HfO$_2$ (polar orthorhombic Pca2₁) doped with Sc on 6.25% of the cation sublattice and charge-balanced by vacancies on 1.56% of O sites, (111) film, -1% biaxial strain, one Hf$_{30}$Sc$_2$O$_{63}$ SQS by DFT-PBEsol (remark: not checked against measurements) → lattice constant a 5.195 Å, lattice constant b 4.995 Å, lattice constant c 5.046 Å
Co/MgO(100) (single adatom, bare surface) by transition-state theory on HSE06//r2SCAN+rVV10 (remark: the same calculation in r2SCAN+rVV10 missed its lab check on barriers; the prefactor is assumed, and may be tenfold off) → rate per path of hopping in the easiest direction (25 °C) 190 s⁻¹, rate per path of hopping in the easiest direction (100 °C) 31000 s⁻¹, rate per path of hopping in the easiest direction (250 °C) 1.1e+07 s⁻¹, rate per path of hopping in the easiest direction (400 °C) 3.1e+08 s⁻¹
Al$_2$O$_3$ (amorphous, 7.2 surface OH per nm²), surface Al atom (bonded to 5 O, and to O of the adsorbate; 3.4 Å below the adsorbate-free surface's top heavy atom) beside intact adsorbed H2O, at a coverage of 0.90/nm² by r2SCAN ΔSCF on r2SCAN+rVV10 geometries (remark: one small patch, and a learned potential made the glass; the surface is metastable, as it has a lower form; its calibration, in a metal, may not carry over) → core-level Al 2p3/2 binding energy (from the vacuum level of the adsorbate-free surface, calibrated to one measured line) 79.28 eV
InGaZnO$_4$ (amorphous, 6.9 surface OH per nm²), N atom (bonded to 2 C and Ta; one of 2 alike) of intact adsorbed Ta(NMe2)5, at a coverage of 0.86/nm² by r2SCAN ΔSCF on r2SCAN+rVV10 geometries (remark: not checked against measurements; one small patch, and a learned potential made the glass; the surface is metastable, as it has a lower form; at best metastable, as a reacted form is lower) → core-level N 1s binding-energy shift (relative to N bonded to 2 C and Ta in gaseous Ta(NMe2)5, 1.44, 1.45 and 2.03 Å from its heavy neighbours) -0.64 eV, initial-state part of the N 1s shift (relative to N bonded to 2 C and Ta in gaseous Ta(NMe2)5, 1.44, 1.45 and 2.03 Å from its heavy neighbours) 0.35 eV, final-state (screening) part of the N 1s shift (relative to N bonded to 2 C and Ta in gaseous Ta(NMe2)5, 1.44, 1.45 and 2.03 Å from its heavy neighbours) -0.99 eV
adsorbed CH$_3$C(CH$_3$)NC(CH$_3$)NC(CH$_2$)CH$_2$ on Cu(111) by optB88-vdW//rev-vdW-DF2 (remark: the same calculation in rev-vdW-DF2 missed its lab check) → formation energy (against CH4(g), NH3(g) and H2(g)) 8.13 eV
amorphous In-Ga-Zn oxide (In:Ga:Zn = 5:1:3), Zn atom (bonded to 4 O; 2.36 Å from the defect) at interstitial H (charge -1; as a hydroxyl; nearest metals Zn at 2.4 Å, Zn at 2.4 Å, In at 2.7 Å, In at 2.7 Å and Ga at 2.7 Å) by DFT-r2SCAN (remark: not checked against measurements; a learned potential made the glass; it may ionize in a larger cell; metals trap two of the electrons, and in HSE06 such forms are almost never as stable as charge +1; without the cell's charged background, about 0.2 eV higher per unit of positive charge; with the core hole its sign may differ) → initial-state Zn 1s binding-energy shift (relative to its element's mean in the defect-free film) 0.20 eV, initial-state Zn 1s binding-energy shift (relative to the same atom without the defect) 0.30 eV
migration of atomic nitrogen out toward the stepped (211) face of iridium, N_sub → N_ads at 1.4 atoms nm⁻², minimum-energy sites, subsurface site taken within the first 2.15 Å by BEEF-vdW on rescaled rev-vdW-DF2 geometries → overall barrier (without zero-point energy) 0.13 eV
gas-phase dissociative ionization e⁻ + Zr(NH2)(NMe2) → Zr(NH2)⁺ + NMe2 + 2 e⁻ by r2SCAN-D4//ωB97X-D3(BJ) (remark: not checked against measurements; a ground state's spin is unsure) → thermochemical threshold energy at 0 K 9.66 eV